Calculated properties

According to Boltzmann equation in r2SCAN+rVV10, with Si's mass set to 72.6, Cu2HgSiTe3S (Cm) (temperature: 300, mass of: Si, mass: 72.6) has a share of the lattice thermal conductivity that is tunnelling between modes at 300 K by the Boltzmann equation in r2SCAN, with one element's mass changed of 6.05 %, a share of the heat-carrying phonons' scattering that is by four-phonon collisions at 300 K by the Boltzmann equation in r2SCAN, with one element's mass changed of 23.0 %, a free path beyond which half of the heat is carried at 300 K by the Boltzmann equation in r2SCAN, with one element's mass changed of 28.3 nm, a lattice thermal conductivity along a at 300 K by the Boltzmann equation in r2SCAN, with one element's mass changed of 1.47 W/(m K), a lattice thermal conductivity along b at 300 K by the Boltzmann equation in r2SCAN, with one element's mass changed of 1.34 W/(m K) and a lattice thermal conductivity along c at 300 K by the Boltzmann equation in r2SCAN, with one element's mass changed of 1.31 W/(m K).

At the Boltzmann equation in r2SCAN, with Sc's mass set to 88.9 level, the scandium gallium oxide ScGaO3 (P63cm) (temperature: 300, mass of: Sc, mass: 88.9) shows a share of the lattice thermal conductivity that is tunnelling between modes at 300 K by the Boltzmann equation in r2SCAN, with one element's mass changed of 6.30 %, a share of the heat-carrying phonons' scattering that is by four-phonon collisions at 300 K by the Boltzmann equation in r2SCAN, with one element's mass changed of 3.6 %, a free path beyond which half of the heat is carried at 300 K by the Boltzmann equation in r2SCAN, with one element's mass changed of 70.1 nm, a lattice thermal conductivity along a at 300 K by the Boltzmann equation in r2SCAN, with one element's mass changed of 11.20 W/(m K), a lattice thermal conductivity along b at 300 K by the Boltzmann equation in r2SCAN, with one element's mass changed of 11.20 W/(m K) and a lattice thermal conductivity along c at 300 K by the Boltzmann equation in r2SCAN, with one element's mass changed of 12.50 W/(m K).

At the Boltzmann equation in r2SCAN, with Ti's mass set to 148.6 level, the hafnium titanium oxide HfTiO4 (P21212) (temperature: 300, mass of: Ti, mass: 148.6) shows a share of the lattice thermal conductivity that is tunnelling between modes at 300 K by the Boltzmann equation in r2SCAN, with one element's mass changed of 9.27 %, a share of the heat-carrying phonons' scattering that is by four-phonon collisions at 300 K by the Boltzmann equation in r2SCAN, with one element's mass changed of 10.0 %, a free path beyond which half of the heat is carried at 300 K by the Boltzmann equation in r2SCAN, with one element's mass changed of 21.9 nm, a lattice thermal conductivity along a at 300 K by the Boltzmann equation in r2SCAN, with one element's mass changed of 5.22 W/(m K), a lattice thermal conductivity along b at 300 K by the Boltzmann equation in r2SCAN, with one element's mass changed of 5.56 W/(m K) and a lattice thermal conductivity along c at 300 K by the Boltzmann equation in r2SCAN, with one element's mass changed of 3.64 W/(m K).

At the Boltzmann equation in r2SCAN, with Ga's mass set to 114.8 level, CaGaON (Pca21) (temperature: 300, mass of: Ga, mass: 114.8) shows a share of the lattice thermal conductivity that is tunnelling between modes at 300 K by the Boltzmann equation in r2SCAN, with one element's mass changed of 7.46 %, a share of the heat-carrying phonons' scattering that is by four-phonon collisions at 300 K by the Boltzmann equation in r2SCAN, with one element's mass changed of 8.7 %, a free path beyond which half of the heat is carried at 300 K by the Boltzmann equation in r2SCAN, with one element's mass changed of 14.0 nm, a lattice thermal conductivity along a at 300 K by the Boltzmann equation in r2SCAN, with one element's mass changed of 7.54 W/(m K), a lattice thermal conductivity along b at 300 K by the Boltzmann equation in r2SCAN, with one element's mass changed of 5.58 W/(m K) and a lattice thermal conductivity along c at 300 K by the Boltzmann equation in r2SCAN, with one element's mass changed of 8.41 W/(m K).

According to Boltzmann equation in r2SCAN, with Cd's mass set to 65.4, BeCdSi2As4 (I-4) (temperature: 300, mass of: Cd, mass: 65.4) has a share of the lattice thermal conductivity that is tunnelling between modes at 300 K by the Boltzmann equation in r2SCAN, with one element's mass changed of 0.00 %, a share of the heat-carrying phonons' scattering that is by four-phonon collisions at 300 K by the Boltzmann equation in r2SCAN, with one element's mass changed of 10.0 %, a free path beyond which half of the heat is carried at 300 K by the Boltzmann equation in r2SCAN, with one element's mass changed of 249.6 nm, a lattice thermal conductivity along a at 300 K by the Boltzmann equation in r2SCAN, with one element's mass changed of 23.03 W/(m K), a lattice thermal conductivity along b at 300 K by the Boltzmann equation in r2SCAN, with one element's mass changed of 23.03 W/(m K) and a lattice thermal conductivity along c at 300 K by the Boltzmann equation in r2SCAN, with one element's mass changed of 19.31 W/(m K).

At the Boltzmann equation in r2SCAN, with N's mass set to 28 level, ThZnAsN (P4/nmm) (temperature: 300, grain: 20, mass of: N, mass: 28.0) shows a share of the lattice thermal conductivity that is tunnelling between modes at 300 K by the Boltzmann equation in r2SCAN, with one element's mass changed of 2.00 %, a share of the heat-carrying phonons' scattering that is by four-phonon collisions at 300 K by the Boltzmann equation in r2SCAN, with one element's mass changed of 6.0 %, a free path beyond which half of the heat is carried at 300 K by the Boltzmann equation in r2SCAN, with one element's mass changed of 25.9 nm, a lattice thermal conductivity along a at 300 K by the Boltzmann equation in r2SCAN, with one element's mass changed of 9.51 W/(m K), a lattice thermal conductivity along b at 300 K by the Boltzmann equation in r2SCAN, with one element's mass changed of 9.51 W/(m K) and a lattice thermal conductivity along c at 300 K by the Boltzmann equation in r2SCAN, with one element's mass changed of 2.28 W/(m K).

According to Boltzmann equation in r2SCAN+rVV10, with Na's mass set to 39.1, the sodium zinc selenide Na2ZnSe2 (Ibam) (temperature: 300, mass of: Na, mass: 39.1) has a share of the lattice thermal conductivity that is tunnelling between modes at 300 K by the Boltzmann equation in r2SCAN, with one element's mass changed of 15.68 %, a share of the heat-carrying phonons' scattering that is by four-phonon collisions at 300 K by the Boltzmann equation in r2SCAN, with one element's mass changed of 15.7 %, a free path beyond which half of the heat is carried at 300 K by the Boltzmann equation in r2SCAN, with one element's mass changed of 13.4 nm, a lattice thermal conductivity along a at 300 K by the Boltzmann equation in r2SCAN, with one element's mass changed of 1.36 W/(m K), a lattice thermal conductivity along b at 300 K by the Boltzmann equation in r2SCAN, with one element's mass changed of 0.93 W/(m K) and a lattice thermal conductivity along c at 300 K by the Boltzmann equation in r2SCAN, with one element's mass changed of 1.15 W/(m K).

At the Boltzmann equation in r2SCAN, with Sr's mass set to 26 level, the strontium niobium oxide SrNb2O4 (Pbcm) (temperature: 300, mass of: Sr, mass: 26.0) shows a share of the lattice thermal conductivity that is tunnelling between modes at 300 K by the Boltzmann equation in r2SCAN, with one element's mass changed of 1.12 %, a share of the heat-carrying phonons' scattering that is by four-phonon collisions at 300 K by the Boltzmann equation in r2SCAN, with one element's mass changed of 1.8 %, a free path beyond which half of the heat is carried at 300 K by the Boltzmann equation in r2SCAN, with one element's mass changed of 71.7 nm, a lattice thermal conductivity along a at 300 K by the Boltzmann equation in r2SCAN, with one element's mass changed of 39.78 W/(m K), a lattice thermal conductivity along b at 300 K by the Boltzmann equation in r2SCAN, with one element's mass changed of 11.13 W/(m K) and a lattice thermal conductivity along c at 300 K by the Boltzmann equation in r2SCAN, with one element's mass changed of 38.09 W/(m K).